Task: estimate the PBEsol ΔSCF on r²SCAN+rVV10 geometries result for a surface Ni atom (bonded to 4 Si, and to N of the adsorbate; 0.3 Å above the adsorbate-free surface's top heavy atom) beside reacted Ta(NMe2)5 (split into C8H24N4Ta (on Ni and Si) and C2H6N (on Ni and Si)) on bare, unpassivated NiSi(010) (space group No. 62, Pnma setting, b shortest) (coverage 0.44 per nm²) (remark: its lab check passed, but had no case like this; the thin slab distorts; the surface is metastable, as it has a lower form; its calibration, in a metal, may not carry over; other products may be lower).
Answer: Ni 2p3/2 binding energy (referenced to the Fermi level, calibrated to one measured line) 852.80 eV